Calculated properties

Task: estimate the r²SCAN result for TiV5S6 [P-31m] (remark: doubtful: the cell and its end members may not have kept one structure).
Answer: excess enthalpy over a mechanical mixture of P63/mmc TiS and P63/mmc VS 6.185 meV per atom